Calculated properties

Crystal, Symmetry, Case, Functional, Remark, Result
NaAgClBr, R3m, -, RPBE, -, hole conductivity effective mass (directional harmonic mean) 1.452 m_0; G_Hill 4.45 GPa; polycrystalline Young's modulus (Hill) 12.52 GPa; single-crystal elastic constant C11 30.59 GPa; single-crystal elastic constant C12 19.58 GPa
SrAgSBr, P4/nmm, -, r2SCAN, doubtful, hole conductivity effective mass (directional harmonic mean) 1.220 m_0
MgCd2O3, P3m1, -, PBE, doubtful, hole conductivity effective mass (directional harmonic mean) 0.321 m_0
rhombohedral silver tantalate, R-3c, uniaxial [1-100] strain of +3%, LDA, doubtful, hole conductivity effective mass (directional harmonic mean) 1.685 m_0